{"formula": "O vacancy decorated with NH near the interface of amorphous HfO2 on amorphous InGaZn4O7", "case": "a-InGaZn4O7 side of interface 1, d = 0.6 Å", "xc": "HISS", "remark": "one site in one model; the passivant doesn't stay bonded at the defect; includes a wider rearrangement of the stack; the same calculation in HSE06 missed its lab check", "defect level (+4/0) above EV of a-InGaZn4O7 [eV]": 1.98}